diffusion of In along the fcc Cu Σ5 (210)[001] symmetric tilt GB / DFT-PBEsol (remark: the same calculation in r2SCAN missed its lab check) / migration energy of the In interstitial or interstitialcy along [001] 1.30 eV / migration energy of the In interstitial or interstitialcy along [1-20] 1.30 eV
adsorbate-free Si(001)-(2×1) with one Sb atom immediately below the reaction site, reaction AsH3(g) → AsH2* + H* (dissociative adsorption) at the two atoms of one dimer (bare Si and bare Si), 2.36 nm² slab cell / r2SCAN+rVV10 (remark: this method missed its lab check on barriers) / apparent activation energy (TS relative to the separated reactants) -0.32 eV / energy barrier of the reverse step 1.96 eV
(0001) surface of β-Si3N4 with NH2 and NH coverages of 6.0 and 6.0 nm⁻², O atom (in C5H13O2Si; bonded to C and Si; one of 2 alike) of the adsorbed product of the step N-H* + Si(nPr)(OMe)3 → N-Si(nPr)(OMe)2* + MeOH, θ = 0.67 nm⁻² / r2SCAN on r2SCAN+rVV10 geometries (remark: the product may have lower forms) / Q_Bader of O (ground state) -1.39 e / Bader charge on O in the core-hole state, including the charge of the hole -0.78 e / Bader electron gain ΔN of the adsorbate in response to core ionization (overestimates the transferred charge) 0.11 / range of initial-state O 1s core-level shifts among like atoms (max − min) 0.27 eV
methylated a-SiO2 representing SiOCH, with surface densities of 2.8 nm⁻² for Si-CH3 and 1.4 nm⁻² for OH, reaction O-[C3H9Si]* + Ir(acac)3 → O-Ir(acac)2* + [C3H9Si]acac (Ir(acac)3 = tris(acetylacetonato)iridium) at a full inhibitor layer of (dimethylamino)trimethylsilane (bound by SiMe3(NMe2) + H* → SiC3H9* + C2H7N; 0.7 per nm²), lateral cell area: 1.45 nm² / optB88-vdW//r2SCAN+rVV10 (remark: not checked against measurements; from a constrained structure, not a true saddle; one patch of a glass that a learned potential made; the slab may have a lower form) / apparent barrier (transition state vs. separated reactants) 2.81 eV
hydrogen interstitial in low-density a-InGaZnO4 with a density of 4.75 g cm⁻³, site mean, E_F set to the CBM, μ = ½E(H2) / DFT (r2SCAN) (remark: a learned potential made the glass; not checked against measurements; some of its traps are shallow in r2SCAN, and may ionise in a larger cell) / E^f (q = -1) 0.31 eV
reaction Mo((CH3)3CN)2(N(CH3)2)2* → Mo((CH3)3CN)(N(CH3)2)2* + (CH3)3CN* on Si-terminated hexagonal MoSi2(10-11) / r2SCAN+rVV10//rev-vdW-DF2 (remark: this method puts whole depositions too far uphill) / surface reaction energy ΔE, each adsorbate in its own cell -1.60 eV
pristine (-111) facet of m-HfO2, Cl atom (in Cl4Si2; bonded to Si, and to Hf of the surface; one of 2 alike) of reacted Si2Cl6 (split into Cl4Si2 (on Hf and O) and 2 × Cl (on Hf)), θ = 0.76 nm⁻² / PBEsol ΔSCF on r2SCAN+rVV10 geometries (remark: its lab check passed, but had no case like this; other products may be lower) / Cl 2p3/2 core ionization energy (relative to the vacuum level of the surface with no adsorbate, calibrated using one experimental peak) 205.71 eV
Σ3 [1-10] asymmetric tilt grain boundary joining the (55-1) and (117) planes in rocksalt MgO / DFT (r2SCAN) / minimum Mg-Mg separation 2.53 Å / minimum interatomic distance between Mg and O 1.87 Å / minimum O-O separation 2.75 Å
decomposition of adsorbed CCHCH(C)O to adsorbed CCHCHO and adsorbed atomic carbon on the Ru(0001) surface / harmonic transition-state theory on optB88-vdW//rev-vdW-DF2 (remark: the same calculation in rev-vdW-DF2 missed its lab check on barriers) / 200 °C forward rate constant, log10(k/s⁻¹) 6.5 / 300 °C forward rate constant, log10(k/s⁻¹) 7.7 / 400 °C forward rate constant, log10(k/s⁻¹) 8.6 / common logarithm of the rate constant of the back reaction in s⁻¹ per site, at 300 °C and unit coverages -0.3
the fcc Ir(111) / 3.5 Cl atoms per nm² / fcc Ir(111) junction, listed from the bottom up, close-packed rows parallel, the two leads twinned / RPBE (remark: the same calculation in r2SCAN missed its lab check; an idealized interface) / W_sep,min 1.98 J/m2
bixbyite indium oxide (No. 206), Y atom occupying an In lattice site (Y_In), charge +1, spin 1/2, on the In site with 6 O at a mean 2.19 Å, about C2 symmetry, nucleus: O with 3 In at 2.15 to 2.26 Å, with the most spin, mean of 2 alike / hybrid DFT (HSE06) / a_iso(¹⁷O) -43.2 MHz / b(¹⁷O) in A∥ = a + 2b -73.3 MHz / nuclear quadrupole coupling constant of ¹⁷O -7.50 MHz / EFG asymmetry parameter η 0.02 / net unpaired spin inside the atomic Voronoi polyhedron 0.460 electrons / site-projected net spin of s character (PAW sphere) 0.009 electrons
H interstitial close to the Si(001)/HfO2 interface, d = 3.7 Å into Si from interface 1, upper HfO2/Si(001) face, 2-fold Si coordination for q = +1, 1-fold for q = -1 / TASK (remark: one site in one model; shallow levels aren't counted; its depth differs with its charge) / thermodynamically stable charge state with the Fermi level at the Si valence band maximum 1 e / stable charge q with the Fermi energy at the bottom of the Si conduction band -1 e
4H-SiC(0001), with one H on each top Si atom, band of the bend of SiH bonded to three C (6 modes per cell) at the reacting site after the step Si-H* + SiMe3(NMe2) → Si-SiMe3* + HNMe2, 1.0 nm² cell / r2SCAN+rVV10 (remark: the product may have lower forms; less sure, as it couples to atoms that were held) / lowest harmonic frequency in the band 781 cm^-1 / highest harmonic frequency in the band 811 cm^-1
AlN(0001), with NH2 on three in four of the top Al atoms and NH3 on the rest, after adsorbing 6.0 HF per nm², removal of one surface atom as AlF3(g), 1.00 nm² cell / rev-vdW-DF2//r2SCAN+rVV10 (remark: not checked against measurements; an upper bound; the polar slab has an unscreened field) / energy of removal at the most favourable site found, using surface ligands where any are needed 7.73 eV
hydroxyl-covered hexagonal La2O3(0001) bearing 10.0 OH groups per square nanometer, surface O atom (bonded to 4 La; 3.4 Å below the adsorbate-free surface's top heavy atom) beside the adsorbed product of the step O-H* + MoO2Cl2 → O-MoO2Cl* + HCl, θ = 0.83 nm⁻² / r2SCAN on r2SCAN+rVV10 geometries (remark: one of several forms of this termination; the surface is metastable, as it has a lower form; the product may have lower forms; a little less sure, as it converged slowly) / Bader charge on O in the core-hole state, including the charge of the hole -0.85 e
C (carbon) (No. 227), substitutional As (As_C), charge 0, spin 1/2, about C3v symmetry, nucleus: C with 4 C at 1.52 to 1.56 Å, 2.55 Å from the atom with the most spin, mean of 3 alike / hybrid DFT (HSE06) (remark: the cell is far too small for this state) / isotropic ¹³C hyperfine coupling constant 37.5 MHz / b(¹³C) (where A∥ = a + 2b) -0.23 MHz / net unpaired spin inside the atomic Voronoi polyhedron 0.018 electrons / site-projected net spin of s character (PAW sphere) 0.005 electrons
hydroxylated monoclinic ZrO2(-111), with 4.5 bridging OH per nm², surface Zr atom (bonded to 6 O, and to N of the adsorbate; 1.2 Å below the adsorbate-free surface's top heavy atom) beside the adsorbed product of the step O-Hf(C5H5)(NMe2)2* + H2O → O-Hf(C5H5)(NMe2)(OH)* + HNMe2 (earlier: HfCp(NMe2)3 binds at O-H and loses NMe2 as HNMe2), coverage 0.75 per nm² / PBEsol ΔSCF on r2SCAN+rVV10 geometries (remark: its lab check passed, but had no case like this; its calibration, in a metal, may not carry over; the product may have lower forms; less sure for a transition metal in a compound) / Zr 3d5/2 core ionization energy (relative to the vacuum level of the surface with no adsorbate, calibrated using one experimental peak) 185.95 eV
gaseous WFCl2⁻, quintet, anion of: dichlorofluorotungsten / B2GP-PLYP-D3(BJ)//ωB97X-D3(BJ) (remark: a ground state's spin is unsure) / electronic energy difference (triplet minus quintet) 0.03 eV
reaction Mo(PhMe)2(g) + 6 CH3CH2OH(g) → Mo(s) + 6 CH3CHO(g) + 7 C2H4(g) / CCSD(T) with measured sublimation enthalpies / change in enthalpy on reaction, ΔH, at 298 K 5.56 eV
gaseous TeHBr, name: bromohydridotellurium / ωB97M-V without VV10//ωB97X-D3(BJ) / electric dipole moment 1.51 D
H/Si(110) (1 H on each first-layer Si), reaction GeH4 → GeH3* + H* (opening one of the surface's Si-Si bonds), A = 1.25 nm², P = 10 Pa / transition-state theory on optB88-vdW//r2SCAN+rVV10 (remark: r2SCAN+rVV10 missed its lab check on sticking probabilities; with estimated vibrations) / log10(k/s⁻¹) from the adsorbed state at 250 °C -11.8
gaseous Al(tBu)Cl2, name: (tert-butyl)dichloroaluminium / ωB97M-V//ωB97X-D3(BJ) / C 2p AO contribution to the ionized MO (vertical ionization) 55 % / H 1s AO contribution to the ionized MO (vertical ionization) 18 % / Cl 3p AO contribution to the ionized MO (vertical ionization) 12 % / Al 3s AO contribution to the ionized MO (vertical ionization) 7 % / Al 3p AO contribution to the ionized MO (vertical ionization) 4 % / √⟨r²⟩ of the orbital emptied upon vertical ionization 1.9 Å
interstitially O-doped (2 -3 5)/(-1 0 -1) asymmetric GB (104°) in the MnP-type phase of NiSi, position 3 in the MLIP stability order of 156 sites (most stable = 1), coverage of 0.79 solute atoms per nm² / r2SCAN + Landauer transport (remark: this method missed its lab check on pure metals' clean boundaries; the solute changed the boundary's structure; may depend on the cell's size; may not be converged) / added area-specific resistance vs. the undoped boundary -0.224 fΩ m² / specific resistance 1.71 fΩ m² / average reflection probability R for electrons incident from the (2 -3 5) grain 48.8 % / average reflection probability R for electrons incident from the (-1 0 -1) grain 52.6 % / Landauer conductance per unit area 0.2958 ×10¹⁵ S/m²
amorphous TiO2 with 4.1 OH/nm², reaction C2H5O* + H2O → EtOH + OH* at a full inhibitor layer of ethanol (bound by EtOH + OH* → C2H5O* + H2O; 4.1 per nm²), lateral cell area: 1.46 nm² / r2SCAN+rVV10 (remark: this method missed its lab check on layers' densities and losses; one patch of a glass that a learned potential made) / ΔE‡ (from the adsorbed state) 0.80 eV / apparent barrier (transition state vs. separated reactants) -0.07 eV / ΔE_r for forming the adsorbed products from the non-interacting reactants -0.40 eV / reaction energy from the separated reactants to the separated products 0.34 eV / desorption energy E_des of the gas-phase product 0.74 eV
CH2CHCH2/CoSi(100) adsorption system (Co/Si-terminated, precovered with 13.7 Si atoms nm⁻²), simulation cell of 1.17 nm² in the surface plane / r2SCAN+rVV10//rev-vdW-DF2 (remark: the same calculation in rev-vdW-DF2 missed its lab check on clean surfaces; the surface itself rearranges; the layer rearranges into a higher form than its reference, and a lower one may exist; the slab's lower magnetic state isn't used) / formation energy w.r.t. CH4(g) + H2(g) 1.74 eV / adsorption energy difference from the bare surface (positive if weaker) -0.28 eV
gas-phase dissociation TaF4(NHMe)⁻ → TaF4 + NHMe⁻ / ωB97M-V//ωB97X-D3(BJ) (remark: not checked against measurements) / reaction energy for dissociation at 0 K 4.41 eV
fifth transition state in the aqueous cleavage of the Si-N bond of Si(NH2)2F-NHSiH3 (a cluster model of silicon nitride) by water (helped by NH4⁺), 3 further explicit waters, etchant at 1 mol/L, associative path; at this point: Si-O forms and H transfer / ωB97M-V/SMD//B3LYP-D4 / Si(central)–N(leaving) Wiberg index 0.72 / IAO charge on the central Si atom 1.84 e / leaving-nitrogen IAO charge -1.21 e / forming-bond Si–O Wiberg index 0.14
Rh (rhodium) (No. 225), Sn on Rh's site at the coherent twin boundary on (111) / DFT (r2SCAN) (remark: this method missed its lab check) / change in fault energy per 1% of sites, estimated for a dilute random solid solution -3.7 mJ/m²
first transition state in the aqueous cleavage of the Si-N bond of Si(OH)3-NHSiF3 (a cluster model of silicon nitride) by HF with H3O⁺, 3 further explicit waters, etchant at 1 mol/L, its parts already together, associative path; at this point: Si-F forms and H transfer / B3LYP-D4/C-PCM / r(Si–N_leaving) 1.730 Å / magnitude of the imaginary wavenumber 189 cm^-1 / r(Si–F, forming) 2.210 Å / bond angle between the attacking and departing groups 81 deg
the transition state of the gas-phase protolysis Rh(CH2CHCHCH2)Cp + HCOOH → Rh(CH2CHCHCH2)(HCOO) + CpH, singlet path / ωB97X-D3(BJ) / d(Rh–C) of the breaking bond 2.31 Å / bond order (Mayer) of the Rh–C bond undergoing cleavage 0.82 / d(H–O) of the breaking bond 1.25 Å / bond order (Mayer) of the H–O bond undergoing cleavage 0.43 / length of the developing rhodium–oxygen bond 2.13 Å / Mayer bond order of the forming Rh-O bond 0.33
ScNi2In (Fm-3m) / r2SCAN + Boltzmann transport (remark: this method missed its lab check) / λ_mfp at 295 K, from ρλ/ρ_e-ph 6.25 nm / current-weighted electron MFP at 295 K 6.90 nm
amorphous Ga-Zn mixed oxide with a molar Ga-to-Zn ratio of 2:1, H atom (of a hydroxyl; nearest O at 1.000 and 1.75 Å; its O has Ga at 1.95 Å (which has 5 O), Zn at 2.10 Å (4 O), Zn at 2.10 Å (5 O)) at interstitial H (charge +1; as a hydroxyl; nearest metals Ga at 2.4 Å, Zn at 2.5 Å, Zn at 2.5 Å, Ga at 2.7 Å and Ga at 2.8 Å) / LAK on r2SCAN geometries (remark: such values missed their lab check, which had only other elements; a learned potential made the glass) / ²H C_Q 0.191 MHz / EFG asymmetry parameter η 0.05